DFT results

| Crystal | Space group | Case | Theory | Mean nearest-neighbor separation [Å] | min. Ge–1NN distance [Å] | Longest Ge–neighbour distance in the first coordination sphere [Å] |
|---|---|---|---|---|---|---|
| HfCo5NiGe6 | Cmm2 | +2.25% uniaxial strain along [100], other dimensions held | DFT (PBEsol) | 2.432 | 2.400 | 2.648 |